Calculated properties

Q: What does MS-PBEl give for In substituting for Zn in MgZnGa [P-6m2] (1 in 12)?
A: The density of states within about 0.4 eV of the Fermi level is 0.277 states/eV per atom.

Task: estimate the PBEsol result for Bi_Mn in AlMn [Pm-3m] (substituted fraction x = 1/16) (remark: doubtful).
Answer: net spin moment of the cell 25.25 μB

Task: estimate the r2SCAN+rVV10 result for elpasolite CrF₆K₂Na (110) (thickness t = 11.7 Å).
Answer: electron affinity 2.23 eV

Q: What does PBEsol+D3(BJ) give for an atomically thin sheet of GeS₂Se₂Sn [Cm] (1 ML) (remark: doubtful: it includes the strain energy of another functional's geometry)?
A: The energy of formation is -0.23 eV/atom.

Q: What does PBEsol give for Ni₄Sb₂Y [P4₂/mnm] (remark: without LO-TO splitting)?
A: The top optical phonon is 258 cm-1.

Q: What does r2SCAN+rVV10 give for In_Pd in PdS₆Ta₂ [C2/m] (substituted fraction x = 1/5)?
A: The density of states within about 0.4 eV of the Fermi level is 0.106 states/eV per atom.

Q: What does HSE06 give for BaGa₃ (10-11) [P6₃/mmc] (thickness t = 14.5 Å) (remark: doubtful: it includes the strain energy of another functional's geometry)?
A: The surface energy is 0.58 J/m2.

Q: What does HISS give for a film, in (010) orientation, of CNb₂ (with a thickness of about 8 Å) (remark: doubtful: this k-mesh is coarse for a metal)?
A: The work function is 3.18 eV.

Task: estimate the PET-OMat-S (machine-learned potential) result for Cu₃NiSe₈Zn₂ [Imm2].
Answer: shear modulus (Hill average) 20.12 GPa, Young's modulus (Hill average) 55.43 GPa, highest zone-centre vibration of the computed cell 239.6 cm⁻¹, energy of mixing from Zn5NiSe8 and Cu5NiSe8 in the F-43m structure 8.485 meV/atom, Poisson's ratio (Hill average) 0.378 and longitudinal speed of sound in a polycrystal 4.122 km/s

Q: What does r²SCAN give for neutral Hf_Sb in HfSbTi [P4/nmm] (cell size N_atoms = 24)?
A: The density of states within about 0.4 eV of the Fermi level is 0.753 states/eV per atom.

Task: estimate the r2SCAN+SOC result for L12 TaRh3 [Pm-3m].
Answer: density of states within about 0.4 eV of the Fermi level 0.577 states/eV per atom

Task: estimate the BEEF-vdW result for Co₂Ni₂Ru₃ (010) [Cm] (thickness t = 3.9 Å) (remark: doubtful: it includes the strain energy of another functional's geometry).
Answer: surface energy 2.50 J/m2

Q: What does r²SCAN give for neutral Cᵢ in Al₂Au₃NiZr₂ [P3m1] (32-atom cell, chemical potentials of the pure elements)?
A: The defect formation energy is 0.56 eV.

Q: What does MS2 give for GaInRh₃S₂ [R-3m]?
A: The density of states within about 0.4 eV of the Fermi level is 0.378 states/eV per atom.

Task: estimate the HSE06 result for β-Ge₂Mo (100) (thickness t = 6.6 Å).
Answer: work function 4.70 eV

Task: estimate the PBEsol result for Cu₂Ga₃NiSc₂Zr [Amm2].
Answer: density of states within about 0.4 eV of the Fermi level 0.525 states/eV per atom and highest zone-centre vibration of the computed cell 249.3 cm⁻¹

Q: What does PBEsol give for Ga substituting for Al in Fe3Al [I4/mmm] (1 in 8)?
A: The lattice constant a is 3.985 Å, the lattice constant c is 11.41 Å, the mean distance from the doped site to its 8 nearest neighbours is 2.447 Å and the change in volume per atom is 0.083 %.

Q: What does rVV10 give for FeNiTe [P-3m1]?
A: The energy of formation is -0.05 eV/atom.

Task: estimate the mBEEF result for Cd₂O₄Sn (110) [C2/m] (thickness t = 12.5 Å) (remark: doubtful: it includes the strain energy of another functional's geometry).
Answer: surface energy 0.50 J/m2

Task: estimate the vdW-DF-cx result for Ba substituting for Zr in 1T-ZrTe2 [P-3m1] (1 in 9).
Answer: density of states within about 0.4 eV of the Fermi level 0.354 states/eV per atom

Q: What does r2SCAN-L give for half-Heusler GeNiZr [F-43m]?
A: The hole mass (harmonic mean over directions) is 0.568 m_e.

Q: What does r²SCAN give for the (110) surface of TaCoAl2 [P4/mmm] (8.0 Å film)?
A: The mean distance to the nearest neighbour is 2.516 Å, the distance between the film's outermost nuclei is 6.115 Å and the shortest distance between two atoms is 2.430 Å.

Task: estimate the PBEsol result for N₄Sc₄Zr (001) [I4/m] (thickness t = 8.9 Å).
Answer: density of states within about 0.2 eV of the Fermi level 0.351 states/eV per atom

Task: estimate the PBEsol result for La2Pd2SiGe3 [Amm2].
Answer: energy of formation -0.88 eV/atom

Task: estimate the TPSSh result for BaS₁₂Sr [C2] (remark: doubtful: it includes the strain energy of another functional's geometry).
Answer: energy of mixing from BaS6 and SrS6 in the C2/c structure -0.541 meV/atom

Task: estimate the r²SCAN result for Zn substituting for Mg in MgScIrPt [P4mm] (1 in 8).
Answer: density of states within about 0.4 eV of the Fermi level 0.238 states/eV per atom

Q: What does PET-OMAD-S (machine-learned potential) give for Se₃SrZr (010) [Pnma] (thickness t = 5.9 Å)?
A: The surface energy is 0.76 J/m2.

Task: estimate the HSE06 result for Co₃Fe (100) [I4/mmm] (thickness t = 8.7 Å) (remark: doubtful: it includes the strain energy of another functional's geometry).
Answer: surface energy 1.87 J/m2

Task: estimate the PET-OMAD-S (machine-learned potential) result for Cl₆NbRb [R-3].
Answer: volume 27.7 Å³/atom

Q: What does PBEsol+DMFT give for BiInNi [F-43m]?
A: The largest lasting moment of a d shell in the paramagnet is 0.051 μB and the largest instantaneous moment of a d shell is 0.950 μB.

Q: What does GFN1-xTB (tight binding) give for Zr_Ti (site 2 of 2) in NiS₆Ti₃ [P-31c] (substituted fraction x = 1/12)?
A: The density of states within about 0.4 eV of the Fermi level is 1.942 states/eV per atom.

Task: estimate the r²SCAN result for W_Rh (12-fold site) in Al₅Rh₂ [P6₃/mmc] (substituted fraction x = 1/8).
Answer: lattice constant a 7.907 Å, lattice constant c 7.921 Å, mean distance from the doped site to its 12 nearest neighbours 2.715 Å and change in volume per atom 1.380 %